Calculated properties

At the SevenNet-0 (machine-learned potential) level, trigonal KRbAl$_2$Ge$_2$O$_8$ (#143) (+3% equibiaxial strain in (0001), other strain components zero) shows an E(ε) − E(0) of 10.39 meV atom⁻¹ and a mean in-plane normal stress in the tension-positive convention of 3.232 GPa.
According to rigid-ion Morse (force field), rhombohedral MgZnO$_2$ (#166) (+2% equibiaxial strain in (0001), other strain components zero) has an E(ε) − E(0) of 9.465 meV atom⁻¹ and a mean in-plane normal stress in the tension-positive convention of 7.774 GPa.
At the PET-OMat-S+D3(BJ) (machine-learned potential) level, monoclinic InGa$_5$P$_6$ (#8) (biaxial ε$_∥$ = -1.5%, (001) plane) shows an E(ε) − E(0) of 3.928 meV atom⁻¹ and a mean in-plane normal stress in the tension-positive convention of -2.022 GPa.
According to Tersoff (force field), trigonal GeSi$_3$ (#156) (biaxial ε$_∥$ = +1.5%, (0001) plane) has an E(ε) − E(0) of 5.897 meV atom⁻¹ and a mean in-plane normal stress in the tension-positive convention of 2.986 GPa.
At the CHGNet 0.3.0 (machine-learned potential) level, rhombohedral Sc$_3$InN$_4$ (#166) (uniaxial strain ∥ [1$\bar{1}$00]: +1.5%, transverse dimensions constant) shows an E(ε) − E(0) of 2.121 meV atom⁻¹ and a stress along the uniaxial loading direction (positive for tension) of 3.899 GPa.
According to MACE-MPA-0 (machine-learned potential), monoclinic Ni$_2$GeSi (#11) (biaxial ε$_∥$ = +2%, (001) plane) has an E(ε) − E(0) of 6.395 meV atom⁻¹ and a mean in-plane normal stress in the tension-positive convention of 3.854 GPa.
According to rigid-ion Morse (force field), MgO (Pm-3n) (-1% biaxial strain in the (001) plane) has an E(ε) − E(0) of 1.698 meV atom⁻¹ and a mean in-plane normal stress in the tension-positive convention of -1.826 GPa.
According to DFT-LDA, tetragonal zirconium titanate (#119) (+2.4% axial strain in the [110] direction) has an E(ε) − E(0) of 2.965 meV atom⁻¹ and a stress along the uniaxial loading direction (positive for tension) of 3.299 GPa.
At the PET-MAD-S 1.6+D3(BJ) (machine-learned potential) level, trigonal Bi$_2$TeSe (#156) (uniaxial strain ∥ [1$\bar{1}$00]: -4.5%, transverse dimensions constant) shows an E(ε) − E(0) of 14.61 meV atom⁻¹ and a stress along the uniaxial loading direction (positive for tension) of -3.374 GPa.
At the PET-OMAD-S+D3(BJ) (machine-learned potential) level, rhombohedral indium monotelluride (#160) (biaxial ε$_∥$ = -1.2%, (0001) plane) shows an E(ε) − E(0) of 1.962 meV atom⁻¹ and a mean in-plane normal stress in the tension-positive convention of -0.780 GPa.
At the PET-OMat-S (machine-learned potential) level, rhombohedral Zn$_5$Ge (#155) (biaxial ε$_∥$ = +1.5%, (0001) plane) (remark: doubtful: it relaxed to a cell whose proportions differ from the given one's by over 8%) shows an E(ε) − E(0) of 0.806 meV atom⁻¹ and a mean in-plane normal stress in the tension-positive convention of 0.478 GPa.
At the r2SCAN meta-GGA level, tetragonal LaYAl$_2$O$_6$ (#121) (-4.5% axial strain in the [001] direction) shows an E(ε) − E(0) of 22.64 meV atom⁻¹ and a stress along the uniaxial loading direction (positive for tension) of -15.85 GPa.
According to PET-OMat-S (machine-learned potential), rhombohedral antimony (biaxial ε$_∥$ = -3%, (10$\bar{1}$0) plane) has an E(ε) − E(0) of 9.968 meV atom⁻¹ and a mean in-plane normal stress in the tension-positive convention of -1.888 GPa.
According to MACE-MPA-0 (machine-learned potential), hexagonal ScTi$_6$Nb (#187) (sheared by +1.5% between the [1$\bar{1}$00] and [0001] axes) has an E(ε) − E(0) of 0.395 meV atom⁻¹ and a shear component of the stress tensor of 0.472 GPa.
According to SevenNet-0 (machine-learned potential), cubic NbMn$_2$Al (#225) (biaxial ε$_∥$ = -0.5%, (001) plane) has an E(ε) − E(0) of 0.681 meV atom⁻¹ and a mean in-plane normal stress in the tension-positive convention of -1.601 GPa.
According to MACE-MPA-0 (machine-learned potential), hexagonal CaCdZn$_{10}$ (#191) (+3.6% axial strain in the [11$\bar{2}$0] direction) has an E(ε) − E(0) of 2.754 meV atom⁻¹ and a stress along the uniaxial loading direction (positive for tension) of 1.353 GPa.